Simulation summary

- AgGa6Mg [Cmmm]: DFT (r2SCAN) unscreened plasma frequency 8.58 eV, root-mean-square Fermi velocity 12.3 ×10⁵ m/s, ρ·λ 8.54 ×10⁻¹⁶ Ω m², minimum plasma frequency 8.39 eV, ω_p,max 8.78 eV, ρλ along the most favorable axis 8.10 ×10⁻¹⁶ Ω m²
- AsLa2Pt8 [Amm2]: DFT (r2SCAN) unscreened plasma frequency 3.26 eV, root-mean-square Fermi velocity 4.37 ×10⁵ m/s, ρ·λ 21.4 ×10⁻¹⁶ Ω m², minimum plasma frequency 2.67 eV, ω_p,max 3.78 eV, ρλ along the most favorable axis 16.3 ×10⁻¹⁶ Ω m²